{"compound": "low-density amorphous InGaZnO4 (5.53 g/cm³)", "system": "O atom (bonded to 2 In and 1 Zn at 1.86 to 2.10 Å), defect-free, melt-quenched sample 5", "method": "LAK on r²SCAN geometries", "remark": "such values missed their lab check; a learned potential made the glass", "¹⁷O QCC (C_Q) [MHz]": 4.19}